AlAs (111)A on an AlP (111)B substrate, coincidence cell 3
functional: r²SCAN+rVV10 with HSE06 band edges
remark: not checked against measurements
valence band offset (film relative to the substrate): 0.68 eV
conduction band offset (film relative to the substrate): 0.40 eV

TmAu (111)/Bi₂GeTe₄ (0001) interface
functional: r²SCAN+rVV10
remark: this method failed a lab check: work of separation
work of interfacial separation: 2.10 J m-2